Simulation summary

Cr2Ni5O8 in No. 147 by r2SCAN => shear modulus 104 GPa, Young's modulus 268 GPa
YV3O9 in C2/c by r2SCAN => shear modulus 17 GPa, Young's modulus 42 GPa
Sc12CsSi2Te12 in No. 10 by r2SCAN+rVV10 => shear modulus 23 GPa, Young's modulus 58 GPa
NbLi3O4 in No. 31 by r2SCAN => shear modulus 31 GPa, Young's modulus 79 GPa
Au2Na8Te5Br2Cl28 in No. 2 by r2SCAN+rVV10 => shear modulus 6 GPa, Young's modulus 17 GPa
Zr8O3N6 in No. 166 by r2SCAN => shear modulus 97 GPa, Young's modulus 235 GPa
GaMo2B2 in No. 59 by r2SCAN => shear modulus 164 GPa, Young's modulus 405 GPa
GaMg2AgSe4 in No. 31 by r2SCAN => shear modulus 17 GPa, Young's modulus 47 GPa
Ta3Cu6La3Ba6O25 in No. 65 by r2SCAN => shear modulus 82 GPa, Young's modulus 208 GPa
Al4HfC4 in No. 166 by r2SCAN => shear modulus 140 GPa, Young's modulus 337 GPa
La6As2PF6 in P-31m by r2SCAN => shear modulus 40 GPa, Young's modulus 104 GPa
LiAsTeO6 in R3 by r2SCAN+rVV10 => shear modulus 135 GPa, Young's modulus 314 GPa